## ScGe<sub>2</sub> (021)/MgI<sub>2</sub> (01-11)
r2SCAN+rVV10 results
remark: this method failed a lab check: work of separation
W<sub>sep</sub>: 0.44 J/m^2

## InTaO<sub>4</sub> (11-1)/monoclinic ZrO<sub>2</sub> (11-1)
r2SCAN+rVV10 results
W<sub>sep</sub>: 1.87 J/m^2
minimum distance across the interface d<sub>min</sub>: 2.03 angstrom
interfacial dipole: 0.25 eV

## Gd<sub>2</sub>BiO<sub>2</sub> (101)/Ta<sub>2</sub>N (10-10)
r2SCAN+rVV10 results
W<sub>sep</sub>: 2.38 J/m^2
minimum distance across the interface d<sub>min</sub>: 2.09 angstrom
contact potential difference Φ(Gd<sub>2</sub>BiO<sub>2</sub>) − Φ(Ta<sub>2</sub>N): -0.59 eV

## hexagonal NbN (10-10)/In<sub>6</sub>WO<sub>12</sub> (11-20)
r2SCAN+rVV10 results
remark: this method failed a lab check: work of separation
W<sub>sep</sub>: 1.00 J/m^2

## rhombohedral MoS<sub>2</sub> (0001)/tetragonal PbTiO<sub>3</sub> (100)
r2SCAN+rVV10 results
W<sub>sep</sub>: 0.52 J/m^2
minimum distance across the interface d<sub>min</sub>: 2.83 angstrom
interfacial dipole: -0.24 eV

## W(110) on Mo2N(001) (anti-anatase structure)
r2SCAN+rVV10 results
W<sub>sep</sub>: 4.53 J/m^2
adhesion energy W<sub>ad</sub> (capped at twice the metal's surface energy): 4.53 J/m^2
wetting angle: 81 °
interface spacing: 2.19 angstrom

## P-3m1 Ba5Ta4O15(0001) on Fm-3m Rb2Se(111)
r2SCAN+rVV10 results
W<sub>sep</sub>: 0.95 J/m^2
minimum distance across the interface d<sub>min</sub>: 2.84 angstrom
interfacial dipole: -0.03 eV

## Ag(001) on TiAl-ended Ti3AlC(001) (antiperovskite structure)
r2SCAN+rVV10 results
W<sub>sep</sub>: 2.34 J/m^2
adhesion energy W<sub>ad</sub> (capped at twice the metal's surface energy): 2.34 J/m^2
wetting angle: 36 °
interface spacing: 2.19 angstrom

## NbGe<sub>2</sub> (10-10)/Ni<sub>3</sub>B (001)
r2SCAN+rVV10 results
W<sub>sep</sub>: 4.14 J/m^2
minimum distance across the interface d<sub>min</sub>: 2.24 angstrom
contact potential difference Φ(NbGe<sub>2</sub>) − Φ(Ni<sub>3</sub>B): -0.98 eV

## Bi<sub>2</sub>Se<sub>3</sub> (0001)/ThCl<sub>4</sub> (100)
r2SCAN+rVV10 results
W<sub>sep</sub>: 0.13 J/m^2
minimum distance across the interface d<sub>min</sub>: 3.66 angstrom
interfacial dipole: 0.12 eV

## LiBr (110)/As<sub>2</sub>S<sub>3</sub> (010)
r2SCAN+rVV10 results
W<sub>sep</sub>: 0.20 J/m^2
minimum distance across the interface d<sub>min</sub>: 2.93 angstrom
interfacial dipole: 0.23 eV

## R32 Ni3S2(01-12) on P-3m1 MgCl2(0001)
r2SCAN+rVV10 results
remark: this method failed a lab check: work of separation
W<sub>sep</sub>: 0.27 J/m^2